Simulation summary

compound; symmetry; case; functional; remark; result
three-layer MoS2/WS2/WS2 vdW heterostack with MoS2 at the bottom and stacking order AbA-BaB-AcA; -; stacking listed bottom to top, anions in uppercase, layers strained to a common in-plane lattice constant; HSE06-D3(BJ) on r2SCAN+rVV10 geometries; not checked against measurements; "electrostatic potential step (vacuum above minus below) -24.7 mV; out-of-plane 2D polarization (positive upward) -0.219 pC/m"
gaseous Mo(C2H4)(CO)3; -; name: tricarbonyl(ethylene)molybdenum; ωB97M-V//ωB97X-D3(BJ); -; "Mo 4d share of the orbital emptied by vertical ionization 67 %; O 2p share of the orbital emptied by vertical ionization 17 %; C 2p share of the orbital emptied by vertical ionization 13 %; root-mean-square radius of the orbital emptied by vertical ionization 1.7 Å"
Ge–Sn bond oxidation by peracetic acid in water (GeH3–SnH3 cluster model of GeSn); -; concerted oxidation with 3 additional explicit waters, etchant concentration 1 mol L⁻¹; LC-ωPBE-D3(BJ)/SMD//B3LYP-D4; "this method missed its lab check; B3LYP-D4 and ωB97M-V disagree, so the saddle may be misplaced"; "Gibbs energy barrier at 25 °C (largest rise from the reactants or any minimum reached first) 163.6 kJ/mol; log10 of the Eyring rate per bond in s⁻¹ (25 °C, 1 mol/L of etchant) -15.9"
bilayer of WSSe (S-W-Se from the bottom) on WSSe (Se-W-S from the bottom) sliding from AbA BcB to AbA CaC stacking; -; stacking written from the bottom layer up, anion sites capitalized; r2SCAN+rVV10; not checked against measurements; "sliding barrier per area 1.680 meV/Å²; peak interlayer shear stress 455 MPa; 2D elastic constant C11 of one layer 145.4 N/m; 2D elastic constant C12 of one layer 30.0 N/m"
amorphous In-Ga-Zn oxide (In:Ga:Zn = 5:1:3); -; "In atom (neighbours O at 2.11, 2.19, 2.21, 2.25, 2.34 and 2.42 Å; nearest metal Ga at 3.03 Å; 4.7 Å from the defect) at an O vacancy (charge +1; the missing O was bonded to 2 In, 1 Ga and 1 Zn; nearest metals Ga at 1.8 Å, Zn at 2.0 Å, In at 2.5 Å, In at 3.0 Å and Ga at 3.5 Å)"; HSE06 on r2SCAN geometries; "a learned potential made the glass; this form is never the stable one in HSE06"; "net s spin on the atom (in its PAW sphere) 0.001 electrons; net p spin on the atom (in its PAW sphere) 0.000 electrons; net d spin on the atom (in its PAW sphere) 0.000 electrons"
ionizing electron–SnF2(OH) collision producing SnF2 + OH⁺ + 2e in the gas phase; -; -; r2SCAN-D4//ωB97X-D3(BJ); not checked against measurements; thermochemical threshold energy at 0 K 14.71 eV
La2Ir7; R-3m, No. 166; r2SCAN-relaxed structure; PBEsol + Boltzmann transport with a constant mean free path; the same calculation in r2SCAN missed its lab check; "ordinary weak-field Hall coefficient at 295 K (negative if electron-like) (field along a) 1.75 ×10⁻¹⁰ m³/C; ordinary weak-field Hall coefficient at 295 K (negative if electron-like) (field along c) 2.40 ×10⁻¹⁰ m³/C; ordinary weak-field Hall coefficient at 295 K (negative if electron-like) (averaged over directions) 1.97 ×10⁻¹⁰ m³/C"
monoclinic zirconia; -; substitutional Cu impurity at the Zr site, charge +2, spin 3/2, about C1 symmetry, nucleus: Cu with 4 O at 1.80 to 1.84 Å, part of the defect, 1.84 Å from the atom with the most spin; PBEsol on HSE06 geometries; "not checked against measurements; a lower, rearranged state exists; the ground state is unsure"; quadrupole coupling eQVzz/h of ⁶³Cu 66.0 MHz
4-layer stack of BN in Ab Ca Ac Cb stacking; -; stacking written from the bottom layer up, anion sites capitalized; DFT (LDA); not checked against measurements; "spacing between the facing atomic planes of layers 1 and 2 (from the bottom) 3.224 Å; spacing between the facing atomic planes of layers 2 and 3 (from the bottom) 3.248 Å; spacing between the facing atomic planes of layers 3 and 4 (from the bottom) 3.224 Å"
aqueous [Hf(NH2O)(OH)3(H2O)2]; -; "pentagonal bipyramidal, singlet, ligand bound by 1 O on N and 1 amine N; ligand, in any protonation state: hydroxylamine"; B3LYP-D4/C-PCM with 12 explicit outer waters; -; "mean bond length from Hf to the ligand's O on N 2.109 Å; mean bond length from Hf to the ligand's amine N 2.261 Å; mean bond length from Hf to hydroxide 2.095 Å; mean bond length from Hf to water 2.268 Å; number of hydrogen bonds donated to the outer waters 6; number of hydrogen bonds accepted from the outer waters 7"
gas-phase reaction HfCl4 + SiH(OSiH3)3 → Hf(Si(OSiH3)3)Cl3 + HCl; -; "second reactant: a molecular model of a hydride; surface modeled: silica"; PW6B95-D3(BJ) on a saddle from the learned potential OrbMol-v2; "not checked against measurements; DFT didn't confirm this saddle"; transition-state electronic energy relative to the separated reactants (singlet path) 133.7 kJ/mol
wurtzite AlN with Be on 16.7% of the cation sites and Sn on 16.7% of the cation sites; -; stress-free, one quasi-random Al32Be8Sn8N48 cell; DFT-r2SCAN; -; longitudinal sound speed along c at open circuit 9.32 km/s